Calculated properties

[r²SCAN] ScZrN in P-6m2, interstitial Mg: single-Mg insertion potential = -0.30 V, volume occupied by a single inserted Mg atom = 15.7 Å3, Δμ_tot of the cell upon incorporation of a single Mg atom = 0.01 Bohr magnetons
[r2SCAN+rVV10] rhombohedral Cd₄HgS₅ in R3m, interstitial Mg atom (remark: with one Hg atom pushed out of its site): single-Mg insertion potential = 0.38 V, volume occupied by a single inserted Mg atom = 25.3 Å3